Mg4RhZn (space group I422)
functional: r2SCAN
magnetic moment: 0.0 μB per atom

RhH3 (space group C2/m)
functional: r2SCAN+rVV10
magnetic moment: 0.0 μB per atom